Simulation summary

## orthorhombic K3Pd2AuH7 in No. 47, wavelength: 633, thickness: 10
r2SCAN+rVV10, from the optical spectrum results
ωp,intra: 4.89 eV

## RuBe2Al in Fm-3m
GGA-PBEsol results
net magnetic moment μ: 0.00 Bohr magnetons per atom